{"formula": "tetragonal Sr2Pd4As3Pb", "sg": "P-4m2", "xc": "HSE06", "density of electronic states g(E) within roughly 0.2 eV on either side of the Fermi level [states/eV per atom]": 0.435}
{"formula": "tetragonal Hf2VGe2", "sg": "P4/mbm", "xc": "HSE06", "density of electronic states g(E) within roughly 0.2 eV on either side of the Fermi level [states/eV per atom]": 0.350, "elastic modulus C11 [GPa]": -1404, "elastic modulus C12 [GPa]": 1786, "elastic modulus C13 [GPa]": 102.9, "elastic modulus C33 [GPa]": 255.5, "elastic modulus C44 [GPa]": 124.9}
{"formula": "Ni2RhAl3", "sg": "P3m1", "xc": "HSE06", "density of electronic states g(E) within roughly 0.2 eV on either side of the Fermi level [states/eV per atom]": 0.342}
{"formula": "CaAg6Ge2", "sg": "P4/mmm", "case": "-2% biaxial strain in the (001) plane", "xc": "LDA", "density of electronic states g(E) within roughly 0.2 eV on either side of the Fermi level [states/eV per atom]": 0.325}